We ran HSE06@PBE on an ultrathin sheet of GeYSbSe4 (keeping the GeBiSbSe4 lattice) and found that its ionization energy is 6.12 eV.
When orthorhombic TaW3C2N2 (space group Pmm2, #25) (+2% (001) biaxial strain) is calculated with DFT (PBE), the calculated band gap is 0.00 eV.
When hexagonal IrAl5Cu (space group P-6m2, #187) (+4.5% (0001) biaxial strain) is calculated with DFT (PBE) (remark: doubtful), the density of states within about 0.4 eV of the Fermi energy is 0.398 states/eV per atom and the energy relative to the unstrained structure is 22.14 meV atom⁻¹.
When monoclinic Co4NiSi10 (space group C2/m, #12) is calculated with r2SCAN meta-GGA, the density of states within about 0.4 eV of the Fermi energy is 0.260 states/eV per atom.
When SnSi3 (space group R3m) (-3% uniaxial strain along [0001]) is calculated with RPBE (remark: without LO-TO splitting), the highest phonon wavenumber at q = 0 (without LO–TO splitting) is 477 cm-1.
We ran PBE+D3(BJ) on CdCl2 (space group R-3m) (+2% uniaxial strain along [11-20]) and found that its wavenumber of the lowest-lying optical phonon at the Brillouin zone centre (negative if imaginary) is 124.5 cm-1, its mean high-frequency relative permittivity is 3.468 and its directionally averaged long-wavelength refractive index is 1.862. In experiments on unstrained CdCl2 (R-3m), the refractive index is 1.714 (at 589 nm, least principal value).
We ran DFT (PBEsol) on rhombohedral CrCdTe2 (space group R3m, #160) (keeping the CrMnTe2 lattice) and found that its magnetization M is 1.00 Bohr magnetons per atom.
We ran DFT (PBE) on CsCl-type HfPt (remark: without LO-TO splitting) and found that its highest phonon wavenumber at q = 0 (without LO–TO splitting) is 99 cm-1.